Calculated properties

HSE06@PBE predicts that Ga₃LuO₆ (Cm) ((010) plane strained biaxially by +2.4%) has a theoretical direct gap Eg,dir of 3.840 eV.
r²SCAN+D3(BJ) gives Ga3PAs2 (P3m1) (+1% biaxial strain in the (0001) plane) a theoretical direct gap Eg,dir of 0.932 eV.
DFT-PBE predicts that Ag₂CO₃ (C2/m) (at a pressure of 5 GPa) has a theoretical direct gap Eg,dir of 0.307 eV.
PBE0@PBE gives Cd3Mg3S5Te (P3m1) (+6.75% shear strain between [0001] and [1-100]) a theoretical direct gap Eg,dir of 1.648 eV.
HSE06@PBE predicts that PbCaF₄ (P4/nmm) has a theoretical direct gap Eg,dir of 5.421 eV.
HSE06@PBE predicts that InOF (Fddd) (applied [100]–[010] shear of +6.75%) has a theoretical direct gap Eg,dir of 2.900 eV.
TPSS gives ZnCdS₂ (R3m) a theoretical direct gap Eg,dir of 1.463 eV.
HSE06@PBE predicts that a 2D slab of PtZrS₂Se₂ (uniaxial strain of +3% parallel to the shortest primitive vector) has a theoretical direct gap Eg,dir of 1.768 eV.